## melt-quenched amorphous InGaZnO4 (quench rate 3 K/ps), O atom (bonded to 2 In, 1 Ga and 1 Zn; 3.28 Å from the defect) at an O vacancy (charge +2; the missing O was bonded to 2 In, 1 Ga and 1 Zn; nearest metals In at 2.4 Å, In at 2.5 Å, Zn at 2.5 Å, Ga at 2.9 Å and Ga at 3.4 Å)
HSE06 on r2SCAN geometries results
remark: such values missed their lab check; a learned potential made the glass
¹⁷O NMR quadrupolar coupling parameter C_Q: 4.40 MHz